Computed values

Compound  Space group  Case  Theory  Remark  E_form [eV]
La₅InAl₄ intermetallic  P4/mmm  neutral Al monovacancy (V_Al) (site 2 of 2), 40-atom supercell, referenced to the pure elements  HSE06  doubtful: it includes the strain energy of another functional's geometry  1.15